DFT results

At the DFT-PBEsol level, the (100) facet of CuYSTe in P21/c (12.4 Å film) shows an ionization energy of 4.21 eV.